First-principles data

[r2SCAN+rVV10] amorphous SiO₂ surface carrying 4.1 × 10¹⁴ OH/cm², band of the C-C stretch of CH bonded to two C and Ru (mixed with the bend of CH bonded to two C and Ru; 3 modes per cell) at the reacting site before the step O-H* + O-Ru(EtCp)* → (O)2Ru* + EtCpH (earlier: Ru(EtCp)(dmpd) binds at O-H and loses dmpd as Hdmpd; dmpd = 2,4-dimethylpentadienyl), supercell cross-section 1.5 nm² (remark: one small patch, and a learned potential made the glass): ⟨d⟩ of the stretching bonds = 1.434 angstrom, Cartesian IFC between the bonded atoms in the bond direction = 27.5 eV/Å², relative contribution of the named vibration to the band = 45 %